## La6Ni6P17 [I-43m]
r2SCAN, quasi-harmonic to first order results
mean linear thermal expansion at 300 K by r2SCAN: 8.4 10⁻⁶/K
mean linear thermal expansion from 300 to 1000 K by r2SCAN: 9.2 10⁻⁶/K
mean Grüneisen parameter at 300 K by r2SCAN: 1.311
thermal pressure coefficient at 300 K by r2SCAN: 2.62 MPa/K

## Ti8O13 [R-3]
r²SCAN results
lattice thermal conductivity along a at 300 K by the Boltzmann equation in r2SCAN: 2.48 W/(m K)
lattice thermal conductivity along b at 300 K by the Boltzmann equation in r2SCAN: 2.48 W/(m K)
lattice thermal conductivity along c at 300 K by the Boltzmann equation in r2SCAN: 2.81 W/(m K)
free path beyond which half of the heat is carried at 300 K by the Boltzmann equation in r2SCAN: 27.4 nm
mean lattice thermal conductivity with one isotope of each element at 300 K by the Boltzmann equation in r2SCAN: 2.59 W/(m K)
share of the heat-carrying phonons' scattering that is by four-phonon collisions at 300 K by the Boltzmann equation in r2SCAN: 7.0 %

## cubic SrSnO3
r²SCAN results
formation energy: -2.45 eV/atom

## Zr3TaN2 [Cmcm]
r²SCAN results
formation energy: -1.26 eV/atom

## LaPdZnSi2 [I-4m2]
r²SCAN results
density: 6.69 g/cm³
energy above competing phases: -44 meV/atom
cohesive energy: 4.56 eV/atom
states at Fermi level: 0.24 per eV per atom

## rhombohedral K2Sn2O3, (0001) facet
r2SCAN+rVV10 results
surface energy: 0.39 J/m2

## BaV2O6 [C222]
r²SCAN results
volume: 15.8 Å³/atom

## Zr3CuO [Cmcm]
isotropic Eliashberg theory in r2SCAN results
superconducting temperature by isotropic Eliashberg theory: 4.4 K

## Y2CuSn6 [Cmmm]
r²SCAN results
shear modulus: 38 GPa
Young's modulus: 96 GPa

## Mg2Zr [I4/mmm]
r²SCAN results
largest atomic moment: 0.49 μB
magnetisation: 0.00 T
size of the spin polarisation at Fermi level: 0.00 %
lead of parallel spins over the best other order: -8 meV per magnetic atom

## NaSmSe2 [R-3m]
r²SCAN results
formation energy: -1.98 eV/atom

## Na2CuF4 [P21/c]
HSE06 results
highest vibration at Γ, without the longitudinal shift, in HSE06: 505 cm⁻¹
strength of the strongest infrared line in HSE06: 221 km/mol per formula unit
strength per volume of all the infrared lines in HSE06: 13.04 km/mol per Å³
share of the strongest infrared line in the strength of all, in HSE06: 20 %
frequency of the strongest infrared line in HSE06: 428 cm⁻¹

## Bi3AsTe2 [C2/c]
r2SCAN+rVV10 results
density: 8.60 g/cm³
energy above competing phases: 121 meV/atom
cohesive energy: 2.67 eV/atom
states at Fermi level: 0.47 per eV per atom

## Sc4GeTe3 [Cmmm]
r2SCAN+rVV10 results
shear modulus: 44 GPa
Young's modulus: 110 GPa

## Ba2ZrS4 [I4/mmm]
HSE06 results
complexity factor of the holes in HSE06: 3.1
hole mass in HSE06, in the lightest direction: 0.55 mₑ
hole mass in HSE06, in the heaviest direction: 1.60 mₑ
least vertical distance from the holes' band to the next, near its edge, in HSE06: 0.02 eV
assured complexity factor of the holes in HSE06: 3.0
assured density-of-states mass of the holes in HSE06: 2.03 mₑ

## Pb2WO5 [C2/m]
HSE06 results
magnetic moment: 0.00 μB/atom

## Ca3PbSe4 [Pm-3m]
HSE06 results
computed least direct gap: 1.43 eV

## Sc4SeS4 [C2/m], (201) facet
r²SCAN results
surface energy: 0.53 J/m2

## Sn4SeS3 [P-1]
r2SCAN+rVV10 results
bulk modulus: 32 GPa

## Ba3ZnNb2O9 [P-3m1]
the Bethe-Salpeter equation (on r2SCAN's bands) results
binding energy of the lowest singlet exciton by the Bethe-Salpeter equation: 0.804 eV
height of the first bright exciton above the lowest singlet: 121 meV
separation of the lowest singlet from the first that isn't dark: 121 meV
total oscillator strength of the first bright exciton: 0.28 per nm³
best-polarised oscillator strength of the first bright exciton: 0.4 per nm³
height of the lowest singlet exciton above the lowest triplet: 225.8 meV

## SrIn2P2 [P63/mmc], (21-30) facet
r²SCAN results
surface energy: 0.80 J/m2

## MgZnS2 [P-4m2]
r²SCAN results
electronic permittivity by r2SCAN: 4.53

## CaCrO3 [Pnma], u: 2.7, j: 0.47, bands: r2scan, kelvin: 600
r2SCAN+DMFT on the frontier bands at 600 K with U = 2.7 eV and J = 0.47 eV results
instantaneous local moment along one axis by DMFT on the frontier bands: 1.93 μB

## Ti2AlC MAX phase
r²SCAN results
resistivity at 300 K of a square wire 8 nm wide in r2SCAN, with any correction for spin-orbit coupling: 16.8 μΩ cm
Drude lifetime of the electrons at 300 K in r2SCAN, with any correction for spin-orbit coupling: 28.1 fs
phonon-limited resistivity at 77 K by Ziman's formula in r2SCAN, with any correction for spin-orbit coupling: 0.66 μΩ cm
plasma energy in r2SCAN, with any correction for spin-orbit coupling: 3.95 eV
rise of the phonon-limited resistivity with temperature at 300 K in r2SCAN, with any correction for spin-orbit coupling: 0.449 % per K
ratio of the highest to the lowest resistivity by direction: 3.95